Simulation summary

substrate-free HfO2 film 6 cation layers thick, cut parallel to the (001) plane of the tetragonal P42/nmc crystal, indexed on a 3.6 × 3.6 × 5.2 Å cell, at +1.5% biaxial strain, bare
functional: r2SCAN+rVV10
remark: not checked against measurements; it may have no barrier to the lower form; only metastable
surface stress σs parallel to the 5.12 Å side of the cell (+ tensile, − compressive): -2.79 N/m
in-plane surface stress normal to the 5.12 Å lattice vector (positive = tensile): -2.77 N/m
absolute in-plane shear surface stress parallel to the 5.12 Å cell edge: 3.02 N/m

free-standing α-Al2O3 in the corundum structure (R-3c, (11-20) slab, thickness = 6 cation layers), indexed on a 4.8 × 4.8 × 13.0 Å cell, with 2 H2O taken up on each face per 36 Å² cell
functional: r2SCAN+rVV10
remark: not checked against measurements
surface stress σs parallel to the 5.12 Å side of the cell (+ tensile, − compressive): -2.20 N/m
in-plane surface stress normal to the 5.12 Å lattice vector (positive = tensile): 0.28 N/m
absolute in-plane shear surface stress parallel to the 5.12 Å cell edge: 0.69 N/m

free-standing brookite TiO2(100) slab with 6 cation layers, indexed on a 9.2 × 5.4 × 5.1 Å cell, with 1 HCl taken up on each face per 28 Å² cell
functional: r2SCAN+rVV10
remark: not checked against measurements
surface stress σs parallel to the 5.12 Å side of the cell (+ tensile, − compressive): -3.53 N/m
in-plane surface stress normal to the 5.12 Å lattice vector (positive = tensile): -2.16 N/m
absolute in-plane shear surface stress parallel to the 5.12 Å cell edge: 0.00 N/m